{"formula": "ZnTe5", "sg": "Cmmm", "xc": "r²SCAN+rVV10", "mean Bader charge on zinc atoms [e]": 0.58, "mean Bader charge on tellurium atoms [e]": -0.12}